| compound | space group | theory | remark | result |
|---|---|---|---|---|
| Pd2Au3In | Fddd | r²SCAN | - | field gradient Vzz (Pd) -2.37 ×10²¹ V/m²; field gradient's asymmetry (Pd) 0.16; quadrupole coupling size (Pd) 37.8 MHz; highest NQR line (Pd) 11.3 MHz; field gradient Vzz (In) 4.27 ×10²¹ V/m²; field gradient's asymmetry (In) 0.29 |
| CaPd3Si2 | Imma | r²SCAN | - | energy of formation -0.82 eV/atom |
| RbBaAsS4 | P21/m | r²SCAN+rVV10 | - | bulk modulus 18 GPa |
| TiV2B6 | P6/mmm | r²SCAN | - | mean interband ε2 from 800 to 2500 nm 33 |
| Na2Co2F7 | C2/m | r²SCAN+U shifted to the HSE06 gap | - | calculated onset above band gap 0.61 eV; onset of direct absorption at 10 per μm 2.39 eV; direct absorption at 589 nm 0.00 per μm; efficiency of an ideal solar cell 0.5 μm thick by direct absorption 12.7 % |
| C4H3BF2LiNO4 | Pnma | r²SCAN+rVV10 | - | electron mass (along b) 13 m_e; electron mass (along a) 13 m_e |
| CaAlSi | P63/mmc | r²SCAN | - | wavelength (dip in reflectance) 420 nm; reflectance (dip in reflectance) 39 % |
| La3Pd3Ge | Imm2 | r²SCAN | metallic, and in good metals electrons carry most of the heat | electronic thermal conductivity by Wiedemann Franz at 300 K 10 W/(m K); bulk over shear modulus 4.01; longitudinal sound speed 3.53 km/s; transverse sound speed 1.53 km/s; mean sound speed 1.73 km/s; Debye temperature 176 K; minimum lattice thermal conductivity 0.43 W/(m K) |